{"compound": "SnAl2HfO6", "space_group": "P4/mmm", "system": "at 6 GPa", "method": "PBE", "theoretical smallest direct gap [eV]": 2.240}